DFT results

compound & case & method & remark & ΔE‡ (from the adsorbed state) [eV] \\
\hline
α-cristobalite SiO2(101) with 4.9 single silanols per nm² & reaction O-Ta(NMe2)4* + H → O-Ta(NMe2)3* + HNMe2 (ligand's removal by a hydrogen atom; following O-H* + Ta(NMe2)5 → O-Ta(NMe2)4* + HNMe2; the grafted Ta is bonded to one O of the surface), 1.63 nm² cell & HSE06-D3(BJ)//r2SCAN+rVV10 with a ωB97M-V cluster correction & not checked against measurements; an electron probably moves on adsorption; the surface has already gained unpaired spins & 0.38 \\